{"compound": "gaseous TiCp(OH)2", "system": "name: (cyclopentadienyl)dihydroxotitanium", "method": "G0W0@ωB97X-D3(BJ)//ωB97X-D3(BJ)", "remark": "not checked against measurements", "binding energy of the occupied level numbered 13 from the HOMO, degenerate sets counted once [eV]": 22.8, "binding energy of the occupied level numbered 14 from the HOMO, degenerate sets counted once [eV]": 27.2, "binding energy of the occupied level numbered 15 from the HOMO, degenerate sets counted once [eV]": 29.5}
{"compound": "gaseous SnF2Br", "system": "name: bromodifluorotin", "method": "G0W0@ωB97X-D3(BJ)//ωB97X-D3(BJ)", "remark": "not checked against measurements", "binding energy of the occupied level numbered 13 from the HOMO, degenerate sets counted once [eV]": 18.0, "binding energy of the occupied level numbered 14 from the HOMO, degenerate sets counted once [eV]": 24.7, "binding energy of the occupied level numbered 15 from the HOMO, degenerate sets counted once [eV]": 35.6}
{"compound": "gaseous c-C4H3F5", "system": "name: 1,1,2,2,3-pentafluorocyclobutane", "method": "G0W0@ωB97X-D3(BJ)//ωB97X-D3(BJ)", "binding energy of the occupied level numbered 13 from the HOMO, degenerate sets counted once [eV]": 19.5}
{"compound": "gaseous Hf(OiPr)3", "system": "name: triisopropoxohafnium", "method": "G0W0@ωB97X-D3(BJ)//ωB97X-D3(BJ)", "remark": "not checked against measurements", "binding energy of the occupied level numbered 13 from the HOMO, degenerate sets counted once [eV]": 19.3, "binding energy of the occupied level numbered 14 from the HOMO, degenerate sets counted once [eV]": 22.4, "binding energy of the occupied level numbered 15 from the HOMO, degenerate sets counted once [eV]": 24.2, "binding energy of the occupied level numbered 16 from the HOMO, degenerate sets counted once [eV]": 29.8, "binding energy of the occupied level numbered 17 from the HOMO, degenerate sets counted once [eV]": 39.2}
{"compound": "gaseous Bi(vinyl)2", "system": "name: divinylbismuth", "method": "G0W0@ωB97X-D3(BJ)//ωB97X-D3(BJ)", "remark": "not checked against measurements", "binding energy of the occupied level numbered 13 from the HOMO, degenerate sets counted once [eV]": 18.6, "binding energy of the occupied level numbered 14 from the HOMO, degenerate sets counted once [eV]": 18.6, "binding energy of the occupied level numbered 15 from the HOMO, degenerate sets counted once [eV]": 19.4, "binding energy of the occupied level numbered 16 from the HOMO, degenerate sets counted once [eV]": 19.7, "binding energy of the occupied level numbered 17 from the HOMO, degenerate sets counted once [eV]": 24.0}
{"compound": "gaseous Si(iBu)Cl3", "system": "name: trichloro(isobutyl)silane", "method": "G0W0@ωB97X-D3(BJ)//ωB97X-D3(BJ)", "binding energy of the occupied level numbered 13 from the HOMO, degenerate sets counted once [eV]": 15.6, "binding energy of the occupied level numbered 14 from the HOMO, degenerate sets counted once [eV]": 16.3, "binding energy of the occupied level numbered 15 from the HOMO, degenerate sets counted once [eV]": 17.5, "binding energy of the occupied level numbered 16 from the HOMO, degenerate sets counted once [eV]": 19.3}
{"compound": "gaseous tBu-amd", "system": "name: the neutral radical of the N,N'-di-tert-butylacetamidinato ligand", "method": "G0W0@ωB97X-D3(BJ)//ωB97X-D3(BJ)", "remark": "not checked against measurements", "binding energy of the occupied level numbered 13 from the HOMO, degenerate sets counted once [eV]": 13.8, "binding energy of the occupied level numbered 14 from the HOMO, degenerate sets counted once [eV]": 14.1, "binding energy of the occupied level numbered 15 from the HOMO, degenerate sets counted once [eV]": 14.2, "binding energy of the occupied level numbered 16 from the HOMO, degenerate sets counted once [eV]": 14.6, "binding energy of the occupied level numbered 17 from the HOMO, degenerate sets counted once [eV]": 14.9, "binding energy of the occupied level numbered 18 from the HOMO, degenerate sets counted once [eV]": 15.3}
{"compound": "gaseous Mn(O2CH)", "system": "name: (formato)manganese", "method": "G0W0@ωB97X-D3(BJ)//ωB97X-D3(BJ)", "remark": "not checked against measurements", "binding energy of the occupied level numbered 13 from the HOMO, degenerate sets counted once [eV]": 17.1, "binding energy of the occupied level numbered 14 from the HOMO, degenerate sets counted once [eV]": 20.4, "binding energy of the occupied level numbered 15 from the HOMO, degenerate sets counted once [eV]": 30.5, "binding energy of the occupied level numbered 16 from the HOMO, degenerate sets counted once [eV]": 33.5}
{"compound": "gaseous TiCl2(NMe2)", "system": "name: dichloro(dimethylamido)titanium", "method": "G0W0@ωB97X-D3(BJ)//ωB97X-D3(BJ)", "remark": "not checked against measurements", "binding energy of the occupied level numbered 13 from the HOMO, degenerate sets counted once [eV]": 16.2, "binding energy of the occupied level numbered 14 from the HOMO, degenerate sets counted once [eV]": 16.5, "binding energy of the occupied level numbered 15 from the HOMO, degenerate sets counted once [eV]": 20.6, "binding energy of the occupied level numbered 16 from the HOMO, degenerate sets counted once [eV]": 23.6, "binding energy of the occupied level numbered 17 from the HOMO, degenerate sets counted once [eV]": 24.0, "binding energy of the occupied level numbered 18 from the HOMO, degenerate sets counted once [eV]": 28.0}
{"compound": "gaseous BF2(OH2)", "system": "name: aquadifluoroboron", "method": "G0W0@ωB97X-D3(BJ)//ωB97X-D3(BJ)", "remark": "not checked against measurements", "binding energy of the occupied level numbered 13 from the HOMO, degenerate sets counted once [eV]": 21.1, "binding energy of the occupied level numbered 14 from the HOMO, degenerate sets counted once [eV]": 34.6, "binding energy of the occupied level numbered 15 from the HOMO, degenerate sets counted once [eV]": 36.9, "binding energy of the occupied level numbered 16 from the HOMO, degenerate sets counted once [eV]": 37.7}
{"compound": "gaseous MoCl(NCMe)", "system": "name: (acetonitrile)chloromolybdenum", "method": "G0W0@ωB97X-D3(BJ)//ωB97X-D3(BJ)", "remark": "not checked against measurements; a ground state's spin is unsure", "binding energy of the occupied level numbered 13 from the HOMO, degenerate sets counted once [eV]": 26.1, "binding energy of the occupied level numbered 14 from the HOMO, degenerate sets counted once [eV]": 30.1}
{"compound": "gaseous NiCl2(OH2)", "system": "name: aquadichloronickel", "method": "G0W0@ωB97X-D3(BJ)//ωB97X-D3(BJ)", "remark": "not checked against measurements", "binding energy of the occupied level numbered 13 from the HOMO, degenerate sets counted once [eV]": 13.4, "binding energy of the occupied level numbered 14 from the HOMO, degenerate sets counted once [eV]": 13.9, "binding energy of the occupied level numbered 15 from the HOMO, degenerate sets counted once [eV]": 13.9, "binding energy of the occupied level numbered 16 from the HOMO, degenerate sets counted once [eV]": 13.9, "binding energy of the occupied level numbered 17 from the HOMO, degenerate sets counted once [eV]": 14.6, "binding energy of the occupied level numbered 18 from the HOMO, degenerate sets counted once [eV]": 15.1}